Simulation summary

| Crystal | Theory | Nearest-neighbour distance to H at the saddle point for the most facile hop [Å] | Height h at the TS of the most favorable hop, above the top atom of the clean surface [Å] | Absolute Hirshfeld spin moment of the adatom at the saddle point of the easiest hop [Bohr magnetons] |
|---|---|---|---|---|
| single Co adatom on H-terminated Si(111) (one H per surface Si atom) | r²SCAN+rVV10 | 1.67 | -0.70 | 1.06 |